When yttrium and vanadium co-doped tetragonal-phase HfO₂ (P42/nmc), at 3.12% and 3.12% of cation sites, respectively (stress-free, one quasi-random Hf30YVO64 cell) is calculated with r2SCAN+rVV10 (remark: the tetragonal cell is distorted, and is tetragonal only on average; the cell is held, and may deform if free), the effective frequency of the polar lattice vibrations is 227 cm^-1. We ran HSE06 on r2SCAN geometries on an O atom (bonded to 4 Zn; 3.32 Å from the defect) at an O vacancy holding one H (charge +1; as H on metal; the missing O was bonded to 4 Zn; nearest metals Zn at 1.9 Å, Zn at 2.0 Å, Zn at 2.1 Å, Zn at 2.7 Å and Zn at 3.4 Å) in amorphous indium zinc oxide with an atomic In:Zn ratio of 1:3 (remark: such values missed their lab check; a learned potential made the glass) and found that its ¹⁷O QCC (C_Q) is -2.37 MHz. We ran PBE0-D3(BJ)/SMD//B3LYP-D4 on the aqueous cleavage of the Si-O bond of Si(OH)3-OH by water (helped by NH4⁺) (3 further explicit waters, etchant at 1 mol/L, associative path) (remark: this method missed its lab check; the change with temperature is unreliable) and found that its per-bond log10 TST rate (rate in s⁻¹) for 1 M etchant at T = 80 °C is -1.7. When the polar Pca2₁ phase of Hf₀.₅Zr₀.₅O₂ with 3.12 cat.% Sr and compensating vacancies on 1.56% of O sites (clamped to the polar phase's (111) plane at +1% biaxial strain, in its own lowest orientation, one quasi-random Zr16Hf15SrO63 cell) is calculated with r2SCAN+rVV10 (remark: not checked against measurements), the smallest of the three pseudocubic lattice parameters is 5.068 Å, the intermediate pseudocubic lattice parameter is 5.103 Å and the max(a_pc, b_pc, c_pc) is 5.283 Å. When the aqueous-phase conversion of [Ce(H₂O)₈]³⁺ to [Ce(C₆H₁₂NO₄)(H₂O)₄]²⁺ by uptake of C₆H₁₂NO₄⁻ and loss of 4 H₂O (ligand, in any protonation state: bicinate) is calculated with ωB97M-V/SMD//B3LYP-D4 with 12 explicit outer waters (remark: this method missed its lab check; the method's mean absolute error on like measurements is 2.5 log units), the log10 of the complex formation constant at 25 °C is 8.4 and the standard free energy of reaction (ΔG°_r, 25 °C) is -48.2 kJ/mol. We ran r2SCAN+rVV10//rev-vdW-DF2 on the reaction Mo((CH3)3CN)2(NH)* → Mo((CH3)3CNH)((CH3)3CN)N* on Mo/N-terminated β-Mo2N(001) (remark: the same calculation in rev-vdW-DF2 missed its lab check) and found that its energy barrier for the surface reaction from the adsorbed initial state is 1.79 eV. When the dissociation of adsorbed Al(N(CH₃)₃) into adsorbed Al and adsorbed N(CH₃)₃ on the Al-terminated Ni₂Al₃(10-11) surface is calculated with optB88-vdW//rev-vdW-DF2 (remark: the same calculation in rev-vdW-DF2 missed its lab check), the energy barrier for the surface reaction from the adsorbed initial state is 0.65 eV. We ran HSE06 on an N vacancy near the interface of Al2SiO5 on GaN(0001) (6.1 Å into the GaN from interface 2, the N face, (000-1), of GaN against Al2SiO5, at a site bonded to 4 Ga) (remark: one site in one model; this method missed its lab check) and found that its effective correlation energy U_eff at charge state +1 is 2.63 eV and its effective correlation energy U_eff at charge state 0 is -0.18 eV. When gaseous Co(PF3)2 (name: bis(trifluorophosphine)cobalt) is calculated with binary-encounter-Bethe (BEB) theory on G0W0 levels//ωB97X-D3(BJ) (remark: not checked against measurements), the electron-impact TICS at 8 eV is 0.0569 Å², the electron-impact TICS at 10 eV is 0.524 Å², the electron-impact TICS at 12 eV is 1.06 Å², the electron-impact TICS at 15 eV is 1.91 Å², the electron-impact TICS at 20 eV is 4.03 Å² and the electron-impact TICS at 30 eV is 8.72 Å². We ran r2SCAN on HSE06 geometries on magnesium at the gallium position paired with interstitial gallium in monoclinic Ga₂O₃ (charge +1, spin 1/2, on the Ga site with 6 O at a mean 2.00 Å, about C1 symmetry, nucleus: O with 3 Ga at 1.82 to 1.84 Å, 1.82 Å from the atom with the most spin) (remark: this charge is never the stable one; in a test radical the isotropic part was over 25% off the all-electron value) and found that its ¹⁷O isotropic hyperfine coupling constant is -88.1 MHz and its ¹⁷O anisotropic HFCC A_aniso (A∥ = A_iso + 2A_aniso) is -7.72 MHz. When an Al atom (bonded to 2 C and Cl, and to N of the surface) of intact adsorbed AlMe2Cl on NH-terminated TiN(111) (1 ML of NH on the sites of the next N layer) (coverage 1.08 per nm²) is calculated with PBEsol ΔSCF on r2SCAN+rVV10 geometries (remark: not checked against measurements; an idealized termination; a bond of the surface opens), the ΔBE(Al 2p3/2) vs. Al bonded to 2 C and Cl in AlMe2Cl(g) (adsorbate-free surface work function added) is -4.93 eV. We ran transition-state theory on r2SCAN+rVV10 on the reaction In-O + H2 → In-H + H-O of one molecule with one In-O bond in amorphous InGaZnO4 (at one 2.19 Å bond picked as typical, with the attacked In bonded to 6 O, and the leaving O to 4 In at angles of 108°, 112° and 139° to the bond) (remark: not checked against measurements; a learned potential made the glass; other bonds change too; reducing the cations instead may be far more favourable; no tunnelling or back reaction) and found that its log₁₀ A (pre-exponential factor A in s⁻¹, with zero-point correction, 25 °C) is 14.5, its log₁₀ A (pre-exponential factor A in s⁻¹, with zero-point correction, 400 °C) is 13.7 and its log₁₀ A (pre-exponential factor A in s⁻¹, with zero-point correction, 900 °C) is 13.3. We ran HSE06 ΔSCF on r2SCAN+rVV10 geometries on a surface O atom (bonded to Ta, and to Ta of the adsorbate; 0.1 Å below the adsorbate-free surface's top heavy atom; one of 2 alike) beside the adsorbed product of the step O-H* + O-TaCl4* → (O)2TaCl3* + HCl (earlier: TaCl5 binds at O-H and loses Cl as HCl) on a-Ta₂O₅ (4.7 OH/nm²) (coverage 0.79 per nm²) (remark: its lab check passed, but had no case like this; one small patch, and a learned potential made the glass; the surface is metastable, as it has a lower form; the product may have lower forms) and found that its E_B(O 1s) (adsorbate-free surface E_vac = 0, calibrated to one experimental line) is 534.67 eV and its O 1s chemical shift referenced to the substrate's own O 1s line is -0.64 eV. We ran r2SCAN + harmonic transition-state theory on interstitial bromine (Brᵢ) diffusion in CoAl [Pm-3m] (under 1 bar of Br2, as if the solution stayed dilute and no compound formed) (remark: not checked against measurements; run without spin, though r2SCAN would give the crystal moments; the small cell strains the interstitial, raising its energy; the small cell strains the saddle, raising its energy) and found that its log₁₀[Φ/(atoms m⁻¹ s⁻¹)] at 100 °C is -132.0, its log₁₀[Φ/(atoms m⁻¹ s⁻¹)] at 400 °C is -65.4 and its log₁₀[Φ/(atoms m⁻¹ s⁻¹)] at 800 °C is -34.5. We ran r2SCAN+rVV10 on a C atom (bonded to 3 H and C; one of 4 alike) of intact adsorbed Zr(OEt)4 on (101)-oriented α-cristobalite SiO₂ with a single-silanol surface concentration of 4.9 × 10¹⁴ cm⁻² (coverage 0.61 per nm²) and found that its d_C-H is 1.09 Å, its C–C bond length is 1.52 Å and its height z (z = 0 at the top heavy atom of the adsorbate-free surface) is 3.1 Å. When an O atom (bonded to 3 Zn at 1.97 to 2.00 Å and 1 In at 2.27 Å; 4.6 Å from the defect's centre; 3.3 Å into the amorphous InGaZn4O7 from the interface) at an O vacancy with added N (charge +1; 0.2 Å into the amorphous HfO2 from the interface) in a stack of amorphous HfO₂ film on amorphous InGaZn₄O₇ is calculated with PBEsol ΔSCF on HSE06 geometries (remark: atoms' shifts narrowly missed their lab check; one small model of the interface), the ΔBE (O 1s, same atom, with defect minus without) is 0.08 eV, the initial-state contribution to the O 1s core-level shift relative to the same atom without the defect is 0.09 eV and the core-hole screening contribution to the O 1s shift with respect to the same atom in the absence of the defect is -0.01 eV. When the reaction Br* + H* → HBr(g) (recombinative desorption) at the two atoms of the upper terrace's last dimer (Si-Br and Si-H) on H-covered Si(001)-(2×1) with rebonded SB step edges, apart from the reacting sites (4.73 nm² cell) is calculated with rev-vdW-DF2//r2SCAN+rVV10 (remark: r2SCAN+rVV10 missed its lab check on barriers; a structure isn't fully relaxed; no saddle was found), the activation barrier is 2.79 eV. We ran PBEsol on r2SCAN geometries on Li on Ta's site in amorphous Ru37Ta37N26 (mean over sites) (remark: not checked against measurements; a learned potential made the glass; other atoms move most in some hops; some hops end in hardly any well; only 2 sites gave a value; sites were chosen for an easy hop of the host's atom) and found that its energy barrier for hopping into an adjacent Ta vacancy is 0.22 eV and its E_a(vacancy hop) − E_a(Ta self-hop), from barrier difference minus vacancy binding is -1.23 eV. We ran HSE06 on Ni on La's site in hexagonal La2O3 [P-3m1] (net spin 4 μB at charge +1 and 3 μB at charge 0) (remark: the same atoms are lower as another defect; the host also self-traps holes; such energies were too low in their lab check) and found that its vertical photoionization energy for hole emission from charge state +1 is 1.86 eV. When calcium at the hafnium position in baddeleyite-type HfO₂ (charge -1, spin 1/2, about C1 symmetry, nucleus: O with 2 Hf at 1.96 to 2.04 Å and 1 Ca at 2.20 Å, 2.93 Å from the atom with the most spin) is calculated with r2SCAN on HSE06 geometries (remark: this charge is never the stable one; in a test radical the isotropic part was over 25% off the all-electron value), the ¹⁷O isotropic hyperfine coupling constant is -6.09 MHz and the ¹⁷O anisotropic HFCC A_aniso (A∥ = A_iso + 2A_aniso) is -5.04 MHz. When rock salt AlN with Sr on 4.17% of the cation sites and Ti on 4.17% of the cation sites (stress-free, one quasi-random Al44Sr2Ti2N48 cell) is calculated with PBEsol (remark: not checked against measurements), the a lattice parameter is 4.117 Å. We ran HSE06 on near-interface V_O in a HfO₂/SiO₂/Si(110) heterostructure (1.2 Å into the amorphous SiO2 from interface 1, the upper (110) face of Si against SiO2, at a site bonded to 2 Si) (remark: one site in one model) and found that its net spin magnetic moment in charge state -1 is 1 μB, its shortest distance between Si atoms on opposite sides of the vacancy, charge state -1 is 2.44 Å and its highest Hirshfeld atomic spin density, on Si, q = -1 is 0.32 μB. When an O atom (bonded to 4 In at 2.12 to 2.20 Å) in non-crystalline In–Ga–Zn oxide with [In]:[Ga]:[Zn] = 10:1:1 (defect-free, quenched sample 7) is calculated with r2SCAN with semicore states (remark: such values missed their lab check; a learned potential made the glass; the sign means little, as η is near 1), the ¹⁷O QCC (C_Q) is 1.62 MHz. We ran r2SCAN+rVV10 on Pd ad-cluster of 5 atoms on Pt(111) (unreacted with the surface) (remark: this method missed its lab check; the program warned about an electronic state) and found that its heaped or upright minus flat-lying energy difference is 0.92 eV. When the gas-phase reaction of Ni(PF₃)₃ with CH₃CH₂I giving the oxidative-addition product Ni(C₂H₅)I(PF₃)₃ is calculated with transition-state theory with Eckart tunneling on PBE0-D3(BJ)//ωB97X-D3(BJ) (remark: the same calculation in ωB97M-V missed its lab check on rates; may be far slower at low pressure; backside and radical paths weren't searched), the log10 k_HPL at 100 °C (k in cm³/molecule/s) is -22.8, the log10 k_HPL at 200 °C (k in cm³/molecule/s) is -21.3, the log10 k_HPL at 300 °C (k in cm³/molecule/s) is -20.3 and the log10 k_HPL at 400 °C (k in cm³/molecule/s) is -19.5. We ran HSE06 + one-dimensional multiphonon theory on Fe on Hf's site in HfZrO4 [Pc] (net spin 5 μB at charge -1 and 4 μB at charge -2) (remark: from an extrapolated curve; such values missed their lab check badly, and real capture can be far faster) and found that its σ_n (direct multiphonon, 300 K, q = -1) is 1.1e-21 cm², its σ_n (direct multiphonon, 150 K, q = -1) is 1.1e-22 cm², its σ_n (direct multiphonon, 450 K, q = -1) is 6.7e-21 cm², its direct multiphonon rate coefficient for electron capture at T = 300 K into the defect with initial charge q = -1 is 9.5e-15 cm³/s and its thermal activation energy of σ_n near 300 K, electron capture at q = -1 is 0.11 eV. When Ru(Me-amd)2(CO)2 adsorbed on Ru(10-15) precovered with 23.6 B per nm² (1.69 nm² cell, Me-amd: N,N'-dimethylacetamidinate) is calculated with RPBE//rev-vdW-DF2 (remark: the same calculation in rev-vdW-DF2 missed its lab check on clean surfaces; the search may have missed a lower arrangement of the layer), the binding energy to the surface (negative if bound) is -1.41 eV. When zinc at the aluminum position in MgAl₂O₄ spinel is calculated with r2SCAN with HSE06 band edges + a polaron self-interaction correction (remark: may be too deep; the host's gap may be too narrow; this method missed its lab check), the acceptor level (0/-) above E_v is 2.46 eV and the acceptor level (0/-) below E_c is 4.72 eV. We ran r2SCAN on HSE06 geometries on oxygen at the nitrogen position paired with zirconium at the aluminum position in 2H-AlN (charge -1, spin 1/2, about Cs symmetry, nucleus: Al with 4 N at 1.85 to 1.89 Å, 3.32 Å from the atom with the most spin, mean of 2 alike) and found that its ²⁷Al nuclear quadrupole coupling constant (NQCC) is -2.37 MHz and its atomic spin population (Voronoi partitioning) is 0.006 electrons. When an unsupported (0001)-oriented slab of 6 cation layers from the P-3m1 hexagonal polymorph of La₂O₃ (indexed on a 3.9 × 3.9 × 6.1 Å cell, 2×2 cell, bare, doped with 1 Y for La per 53 Å² cell, dopants in the middle layers) is calculated with r2SCAN+rVV10 (remark: not checked against measurements), the average effective coordination number (ECN) of yttrium atoms is 5.8, the average Y–ligand distance in the first coordination shell is 2.342 Å, the average Bader effective charge of Y is 2.20 e and the avg. bond-vector change (far from dopants) is 0.03 Å. When a surface Ti atom (bonded to 6 O; 1.5 Å below the adsorbate-free surface's top heavy atom; one of 2 alike) beside intact adsorbed HfBr4 on hydroxylated anatase TiO₂(001) at a terminal OH coverage of 4.7 nm⁻² (coverage 0.78 per nm²) is calculated with PBEsol ΔSCF on r2SCAN+rVV10 geometries (remark: its lab check passed, but had no case like this; the real surface's full reconstruction is left out; its calibration, in a metal, may not carry over; less sure, as electrons probably drifted into a level that the hole pulls down; less sure for a transition metal in a compound), the E_B(Ti 2p3/2) (adsorbate-free surface E_vac = 0, calibrated to one experimental line) is 462.68 eV. We ran r2SCAN on Cl trapped at a vacancy of Ru in RuO₂ [P4₂/mnm] (Cl next to 1 O) (remark: not checked against measurements; run without spin, though r2SCAN would give the crystal moments) and found that its E_b of interstitial Cl to the vacancy (no ZPE, E_b > 0 for attraction) is 3.23 eV and its interstitial Cl–vacancy binding energy including zero-point energy (positive = attractive) is 3.24 eV.